Calculated properties

PBEsol run on Hf2Nb2CN3 (P4/mmm) finished: unit-cell edge length a = 4.455 Å, length of lattice vector c = 4.474 Å, crystallographic density Dx = 11.16 g/cm3, average nearest-neighbor distance = 2.227 Å